We ran DFT-r2SCAN on Nd2O2(O2) (C2/m) and found that its distance to the next valence band is 0.41 eV.

We ran DFT-r2SCAN on SrRhCuGe2 (I-4m2, tetragonal) and found that its reflectance (450 nm) is 44 %, its reflectance (550 nm) is 30 %, its reflectance (633 nm) is 41 % and its reflectance (650 nm) is 48 %.

We ran r2SCAN+U on Fe3O4 (P2/m, monoclinic) and found that its other spins edge below the valence band top is 0.15 eV and its other spins edge above the conduction band bottom is 0.58 eV.

When Ti2ON (P4/mmm) is calculated with DFT-r2SCAN, the plasma frequency is 6.53 eV, the rms Fermi velocity is 5.49 ×10⁵ m/s, the resistivity times mean free path is 6.62 ×10⁻¹⁶ Ω m², the lowest plasma frequency is 6.37 eV, the highest plasma frequency is 6.61 eV and the resistivity times mean free path along best axis is 6.54 ×10⁻¹⁶ Ω m².